First-principles data

Compound	Symmetry	Case	Functional	Remark	Result
V4W3	C2/m, #12	-	WC	-	DOS near E_F (about ±0.4 eV) 0.993 states/eV per atom
MgAu5Ag2	C2/m, #12	-	r2SCAN+SOC	-	DOS near E_F (about ±0.4 eV) 0.277 states/eV per atom
SrAg6As2	P4/mmm	neutral Sr vacancy, 36-atom cell	MN15-L	-	DOS near E_F (about ±0.4 eV) 0.333 states/eV per atom
Y2ZnAl	P4/mmm, #123	neutral yttrium monovacancy, supercell size: 32 atoms	PBEsol	-	DOS near E_F (about ±0.4 eV) 0.723 states/eV per atom
Nb2BGe	P63/mmc, #194	substitutional zinc impurity at the germanium site, substitution level 1/8	AM05	-	DOS near E_F (about ±0.4 eV) 0.448 states/eV per atom
Sc4Ir2Au	R-3m, #166	-	LAK	-	DOS near E_F (about ±0.4 eV) 0.500 states/eV per atom
Hf3Zr3C4N2	P-3m1, #164	neutral hafnium monovacancy (next to 6 C), supercell size: 36 atoms	HSEsol	-	DOS near E_F (about ±0.4 eV) 0.100 states/eV per atom
Sc4SSe5	C2/m	neutral S-on-Se antisite (site 1 of 3), 30-atom cell	r2SCAN+rVV10+SOC	-	DOS near E_F (about ±0.4 eV) 0.114 states/eV per atom
BaMoSbO6	P312	neutral O interstitial, 27-atom cell	HSE06	-	DOS near E_F (about ±0.4 eV) 0.093 states/eV per atom
A15 Nb3Ge	-	-	WC	-	DOS near E_F (about ±0.4 eV) 1.130 states/eV per atom
Y2Pd4ZnSi3	P-4m2, #115	neutral palladium monovacancy (site 1 of 3), supercell size: 30 atoms	HISS	-	DOS near E_F (about ±0.4 eV) 0.381 states/eV per atom
NbPtSi	Pnma	Fe substituting for Pt, 1 in 8	r2SCAN	-	DOS near E_F (about ±0.4 eV) 0.503 states/eV per atom
Ca2MnNi4As3	P-4m2, #115	neutral nickel monovacancy (site 2 of 3), supercell size: 30 atoms	r2SCAN	not the ground state	DOS near E_F (about ±0.4 eV) 0.573 states/eV per atom; spin polarization ratio near the Fermi energy 2.31 %; total spin moment m_s of the cell 12.21 Bohr magnetons; maximum spin magnetic moment on a single atom 3.890 Bohr magnetons
Co2Al5	P63/mmc, #194	-	vdW-DF-cx	-	DOS near E_F (about ±0.4 eV) 0.283 states/eV per atom
TaNb3W3Mo	R3m, #160	substitutional hafnium impurity at the tantalum site, substitution level 1/4	PBEsol	-	DOS near E_F (about ±0.4 eV) 0.742 states/eV per atom
Ba2Au	I4/mmm, #139	neutral barium monovacancy, supercell size: 27 atoms	vdW-DF2	-	DOS near E_F (about ±0.4 eV) 0.992 states/eV per atom